Calculated properties

Y₂CeRb₃O₆ (No. 12) was studied in r2SCAN+U shifted to the HSE06 gap, where its long-wavelength limit of the optical refractive index n_∞ equals 1.82, its electronic part of the relative permittivity (ε_el) equals 3.32, its optical constant n at 589 nm equals 1.86, its double refraction at long wavelengths equals 0.057, its optical anisotropy Δn (589 nm) equals 0.051 and its direct-transition absorption onset at α = 1 × 10⁴ cm⁻¹ equals 2.85 eV.
Within HSE06, Pu₃Cs₄O₁₀ (No. 38) is found to have a computed electronic band gap of 1.77 eV.